DFT results

[r2SCAN meta-GGA] aluminum (space group Fm3̄m, no. 225), (111) cleavage through a layer of substitutional W on Al sites, W coverage 3.63 atoms nm⁻² or 1 per 4 primitive 1×1 cells of the plane, no net cell charge, cut through a 2.30 Å interlayer gap, W embedded in the bulk before separation (remark: estimated from the stress that remains): expansion normal to the sheet = -0.05 Å